At the r2SCAN with HSE06 band edges level, an As-on-Zn substitution in MgZnO$_2$ in Pmc2$_1$ (atomically ordered alloy) (remark: an unsure finite-size correction; the host's gap may be too narrow) shows a transition level ε(3+/1+) measured from the VBM of 1.79 eV and a transition level ε(3+/1+) measured down from the CBM of 2.07 eV.
At the r2SCAN+rVV10 level, the reaction C4H9S* → C4H8 + S* + H* at a full inhibitor layer of butanethiol (bound by BuSH + OH* → C4H9S* + H2O; 2.7 per nm²) on amorphous TiO$_2$ surface with an OH density of 4.1 nm⁻² (simulation cell cross-section 1.46 nm²) (remark: this method missed its lab check on layers' densities and losses; one patch of a glass that a learned potential made) shows an E$_a$ of 2.14 eV.
According to rev-vdW-DF2//r2SCAN+rVV10, (cyclopentadienyl)trimethoxohafnium adsorbed on a full inhibitor layer of butanethiol (bound by BuSH → C4H9S* + ½ H2; 5.7 per nm²), less one molecule per cell, on bare (0001) face of ruthenium (simulation cell cross-section 1.57 nm²) (remark: not checked against measurements) has an adsorption energy for molecular (undissociated) adsorption, negative if favorable of -0.54 eV.
At the LDA on r2SCAN+rVV10 geometries level, a free-standing (110) slab of polar orthorhombic (Pca21) HfO$_2$ with 8 cation layers (polarization along c, NH$_3$ adsorbed on both sides, 1 per side per 36 Å² surface cell) (remark: not checked against measurements) shows an E$_{surf}$ (mean of both faces, relative to the crystal and free NH3 at 0 K) of 1.09 J m⁻², a total energy referenced to the bulk monoclinic (P21/c) crystal and isolated NH$_3$ molecules at T = 0 K of 358.3 meV per cation, a bulk energy difference ΔE, parent phase minus monoclinic (P21/c) phase of 48.6 meV per cation and a [E(slab + n NH$_3$) − E(bare slab) − n E(NH$_3$)]/n of -1.788 eV.
According to ωB97M-V//ωB97X-D3(BJ), the gas-phase dissociative ionization e⁻ + SnEt2 → SnEt + C2H5⁺ + 2 e⁻ (remark: not checked against measurements) has an E$_{th}$ (thermochemical, 0 K) of 10.14 eV.
According to PBEsol on rescaled r2SCAN geometries, a freestanding (11$\bar{2}$0) thin film (t = 0.65 nm) of MoP in P$\bar{6}$m2 (thickness 4 ML, temperature 300 K, current direction [0001]) (remark: not checked against measurements) has a Sharvin conductance per unit width of 5.63 G₀/nm, a ballistic conductance per unit cross-sectional area of 0.679 ×10¹⁵ S/m², an area-normalized ballistic conductance relative to bulk of 0.895 and a conductivity relative to bulk at the same constant relaxation time of 0.435.
According to transition-state theory on HSE06-D3(BJ)//r2SCAN+rVV10, the reaction O-H* + MoCl5 → O-MoCl4* + HCl at a full inhibitor layer of trimethoxy(propyl)silane (bound by Si(nPr)(OMe)3 + H* → SiC5H13O2* + CH4O; 2.8 per nm²), less one molecule per cell, on amorphous SiO$_2$ surface with an OH density of 4.1 nm⁻² (1.45 nm² supercell, gas pressure 10 Pa) (remark: not checked against measurements; one patch of a glass that a learned potential made; the slab has a lower form; with estimated vibrations) has an Arrhenius activation energy referenced to the adsorbed state at 400 °C of 1.06 eV, a decadic logarithm of the rate coefficient in s⁻¹ for reaction out of the adsorbed state at 400 °C of 5.2, a log10 of the reverse rate constant in s⁻¹ at 400 °C of 9.1 and a base-10 logarithm of the reactive sticking coefficient, 400 °C of -4.0.
According to scalar-relativistic r2SCAN, an isolated system of one neutral iron atom and one neutral tantalum atom (lowest-lying electronic state obtained) has an E$_{HOMO}$ at R = 1.3 Å of -3.44 eV, an E$_{HOMO}$ at R = 1.4 Å of -3.48 eV, an E$_{HOMO}$ at R = 1.5 Å of -3.54 eV, an E$_{HOMO}$ at R = 1.6 Å of -3.60 eV and an E$_{HOMO}$ at R = 1.8 Å of -3.75 eV.
At the r2SCAN+rVV10 level, a free-standing (0001) film of 4 cation layers cut from hexagonal (P-3m1) La2O3 (Miller indices referred to a 3.9 × 3.9 × 6.1 Å cell, clean surface) (remark: not checked against measurements) shows an average bond distance in metal layer 1 counting inward from the surface (mean of top and bottom) of 2.438 angstrom and an average bond distance in metal layer 2 counting inward from the surface (mean of top and bottom) of 2.451 angstrom.
According to harmonic transition-state theory on optB88-vdW//rev-vdW-DF2, the reaction SiCl* → Cl* + Si* on Si/Ti-terminated Ti5Si3(0001) (remark: the same calculation in rev-vdW-DF2 missed its lab check on barriers; the program warned about an electronic state; the barrier may be too low, as DFT didn't follow the whole path) has a decadic logarithm of the forward rate coefficient in s⁻¹ at 200 °C of 12.1, a decadic logarithm of the forward rate coefficient in s⁻¹ at 300 °C of 12.2, a decadic logarithm of the forward rate coefficient in s⁻¹ at 400 °C of 12.2 and a 300 °C reverse rate constant per site at unit coverages, log10(k/s⁻¹) of 0.3.
According to HISS, a near-interfacial O vacancy with incorporated hydrogen and fluorine in the all-amorphous SiO$_2$/InGaZnO$_4$ heterostructure (model no. 2) (0.5 Å into the a-InGaZnO$_4$ from interface 2) (remark: one site in one model; the defect moves or rebonds away from this site; a lower structure may be missing; not checked against measurements) has a passivation reaction energy (negative if exothermic) exchanging atoms with H$_2$ molecules and F$_2$ molecules, Fermi level at mid-gap of amorphous InGaZnO$_4$ of -4.69 eV and a passivation reaction energy (negative if exothermic) from HF (Fermi level at mid-gap of amorphous InGaZnO4) of -1.65 eV.
At the DFT (r2SCAN) level, an interstitial N$_2$ molecule in amorphous In-Ga-Zn oxide (In:Ga:Zn = 1:4:1) (site beside a cavity, molecular N$_2$ when q = 0, metal-bonded through only one N, N–Zn bond length 2.44 Å, n-type limit with E$_F$ at the CBM, vs. N$_2$ gas) (remark: a learned potential made the glass; not checked against measurements; without dispersion; one site in one model) shows a formation energy in charge state 0 of 0.72 eV.
At the CCSD(T)//ωB97X-D3(BJ) level, the gas-phase dissociative electron attachment e⁻ + iPrCp → C5H4⁻ (SMILES [C]1C=CC=C1) + iPr (parent molecule: isopropylcyclopentadienyl radical) (remark: not checked against measurements) shows an E$_{th}$ (thermochemical, 0 K) of 2.63 eV.
At the optB88-vdW//rev-vdW-DF2 level, the reaction Al(CH3)* → Al* + CH3* on Al/Sc-terminated Al3Sc(111) precovered with 9.5 C per nm² (cell cross-section 1.16 nm^2) (remark: this method puts whole depositions too far uphill; the surface itself rearranges; the layer rearranges into a higher form than its reference, and a lower one may exist; the layer rearranges into a lower form than its reference; an adsorbed state may be short-lived; the layer has a lower arrangement that the search missed; may include a further rebuilding of the surface; the products may have a lower form, or attract) shows a ΔE of reaction with adsorbates at infinite separation of 1.21 eV.
According to transition-state theory on r2SCAN-D4//PBE0-D3(BJ), the gas-phase reaction Ti(OEt)4 → Ti(OH)(OEt)3 + C2H4 (remark: not checked against measurements) has a common logarithm of the unimolecular rate coefficient in the high-pressure limit (s⁻¹), 200 °C of -14.1, a common logarithm of the unimolecular rate coefficient in the high-pressure limit (s⁻¹), 300 °C of -9.3 and a common logarithm of the unimolecular rate coefficient in the high-pressure limit (s⁻¹), 400 °C of -5.9.
According to HSE06 band edges on the r2SCAN+rVV10 line-up, a P4mm PbTiO$_3$(001) slab between two SrO-terminated SrRuO$_3$(001) electrodes held at the same potential (17 cation planes thick, ending in TiO2, cubic perovskite SrRuO3 strained to fit the film, abrupt single-domain model, with Al in place of all the outermost cations at its top interface, polarized toward the top interface, reached by spontaneous reversal from the opposite polarity) (remark: this method missed its lab check; sensitive to spin; carriers spilled into the film in r2SCAN+rVV10, so barriers and fields reflect a pinned band edge, not the interface) has an E$_C$ − E$_F$ at the interface that the polarisation points away from of 2.53 eV, a φ$_{Bn}$ at the interface where P points from the film into the electrode of 1.59 eV, a p-type Schottky barrier with polarisation pointing away from the interface of 0.37 eV and an E$_F$ − E$_V$ at the interface that the polarisation points towards of 1.31 eV.